Calculations on Fe3Co2Ni [Cmmm] with DFT (PBE) (remark: doubtful: it includes the strain energy of another functional's geometry) yield an enthalpy of formation of -0.02 eV atom⁻¹.